NiPtIr12 in P-1 | PET-OMat-S (machine-learned potential) (remark: without LO-TO splitting) | top optical phonon 198 cm-1
Mg<sub>3</sub>RhO<sub>6</sub> in R-3 | PET-OMat-S (machine-learned potential) (remark: without LO-TO splitting) | top optical phonon 684 cm-1
Co2PtNi8 in C2/m | MACE-MPA-0 (machine-learned potential) (remark: without LO-TO splitting) | top optical phonon 248 cm-1
V<sub>2</sub>Ta<sub>4</sub>C<sub>3</sub>N<sub>3</sub> in P3m1 | GGA-PBEsol (remark: without LO-TO splitting) | top optical phonon 694 cm-1
C<sub>3</sub>H<sub>9</sub>ISn in P2<sub>1</sub>/m, at 4.5 GPa | HSE06+D3(BJ) (remark: doubtful: the cell isn't fully relaxed; without LO-TO splitting) | top optical phonon 3246 cm-1
Zr2PdZn in Fm-3m | GGA-PBEsol (remark: without LO-TO splitting) | top optical phonon 183 cm-1
GeSb2Se4 in I-4m2 | PET-OMat-S (machine-learned potential) (remark: without LO-TO splitting) | top optical phonon 138 cm-1
Rb<sub>2</sub>TiWN<sub>4</sub> in I-4 | GGA-PBEsol (remark: without LO-TO splitting) | top optical phonon 1048 cm-1
B<sub>4</sub>NP<sub>2</sub>As in Pmm2 | GFN1-xTB (tight binding) (remark: doubtful: it relaxed to a cell whose proportions differ from the given one's by over 8%; without LO-TO splitting) | top optical phonon 1169 cm-1
Ti<sub>6</sub>Mn<sub>5</sub>Al in Immm | SevenNet-0 (machine-learned potential) (remark: without LO-TO splitting) | top optical phonon 339 cm-1
Cd2HgS2Se in Imm2 | GGA-PBEsol (remark: without LO-TO splitting) | top optical phonon 281 cm-1
BaMnAl<sub>6</sub> in P4/mmm | MACE-MPA-0 (machine-learned potential) (remark: without LO-TO splitting) | top optical phonon 329 cm-1